First-principles data

r2SCAN gives monoclinic Ta8VGa2 (space group C2/m) a number of 4p electrons per gallium atom in filled states of 2.6 and a band center ε_4p − EF of occupied Ga states of -3.04 eV. r2SCAN+rVV10 gives orthorhombic C5H7Cl2N5O (space group Pnma) a number of 2p electrons per carbon atom in filled states of 2.1, a DOS-weighted average of E − E_VBM over occupied C 2p states of -6.24 eV, a number of 1s electrons per hydrogen atom in filled states of 0.5, a DOS-weighted average of E − E_VBM over occupied H 1s states of -7.81 eV, a number of 2p electrons per oxygen atom in filled states of 4.6 and a DOS-weighted average of E − E_VBM over occupied O 2p states of -3.17 eV. r2SCAN predicts that tetragonal ScCo2NiC (space group P4/mmm) has a number of 2p electrons per carbon atom in filled states of 3.7 and a band center ε_2p − EF of occupied C states of -5.43 eV. r2SCAN predicts that CsCl-type HoMg has a number of 5d electrons per holmium atom in filled states of 2.5 and a band center ε_5d − EF of occupied Ho states of -1.13 eV. r2SCAN+U predicts that triclinic Mn7Ti(PO4)12 (space group P1) has a number of 2p electrons per oxygen atom in filled states of 4.9 and a band center ε_2p − EF of occupied O states of -2.95 eV. r2SCAN gives trigonal LiHgGaF6 (space group P-31c) a number of 2p electrons per fluorine atom in filled states of 5.7 and a DOS-weighted average of E − E_VBM over occupied F 2p states of -2.25 eV. r2SCAN predicts that tetragonal SrPd2GaSb (space group P4/nmm) has a number of 5s electrons per antimony atom in filled states of 1.6, a band center ε_5s − EF of occupied Sb states of -9.74 eV, a number of 5p electrons per antimony atom in filled states of 3.8 and a band center ε_5p − EF of occupied Sb states of -3.14 eV. r2SCAN gives tetragonal Zr4Zn3Al (space group P4/mmm) a number of 4d electrons per zirconium atom in filled states of 3.4, a band center ε_4d − EF of occupied Zr states of -1.71 eV, a number of 3d electrons per zinc atom in filled states of 9.9, a band center ε_3d − EF of occupied Zn states of -7.25 eV, a number of 3p electrons per aluminum atom in filled states of 2.3 and a band center ε_3p − EF of occupied Al states of -2.72 eV. r2SCAN predicts that TaVNi (space group Amm2) has a number of 5d electrons per tantalum atom in filled states of 4.1, a band center ε_5d − EF of occupied Ta states of -2.21 eV, a number of 3d electrons per vanadium atom in filled states of 4.0, a band center ε_3d − EF of occupied V states of -1.86 eV, a number of 3d electrons per nickel atom in filled states of 8.7 and a band center ε_3d − EF of occupied Ni states of -2.60 eV. r2SCAN gives tetragonal W2Rh (space group I4/mmm) a number of 5d electrons per tungsten atom in filled states of 4.9, a band center ε_5d − EF of occupied W states of -2.96 eV, a number of 4d electrons per rhodium atom in filled states of 8.2 and a band center ε_4d − EF of occupied Rh states of -3.28 eV. r2SCAN gives hexagonal NbMnB4 (space group P6/mmm) a number of 4d electrons per niobium atom in filled states of 4.1, a band center ε_4d − EF of occupied Nb states of -4.54 eV, a number of 3d electrons per manganese atom in filled states of 5.7, a band center ε_3d − EF of occupied Mn states of -3.44 eV, a number of 2p electrons per boron atom in filled states of 2.6 and a band center ε_2p − EF of occupied B states of -6.18 eV. r2SCAN gives monoclinic HfZr2NiPd3As4 (space group Pm) a number of 4d electrons per palladium atom in filled states of 9.2, a band center ε_4d − EF of occupied Pd states of -3.76 eV, a number of 4s electrons per arsenic atom in filled states of 1.5, a band center ε_4s − EF of occupied As states of -12.10 eV, a number of 4p electrons per arsenic atom in filled states of 3.7 and a band center ε_4p − EF of occupied As states of -4.19 eV.